First-principles data

HfTi$_2$N$_2$ in No. 166 | r²SCAN | average surface energy of the equilibrium crystal shape 1.81 J m-2 | percentage of total facet area from the dominant form in the equilibrium morphology 94 % | degree of flatness of the equilibrium particle shape 1 | elongation of the equilibrium morphology 1.12 | equilibrium morphology sphericity 0.82 | 5 nm particle formation energy -1.413 eV/atom
MgSiAsP (102) in No. 24 | the study of adsorption in HSE06 (starting from r2SCAN's structures) | DFT-HSE06 adsorption energy of atomic oxygen 0.04 eV | DFT-HSE06 adsorption energy of atomic sulfur -0.47 eV | HSE06 adsorption energy of O relative to that of S 0.51 eV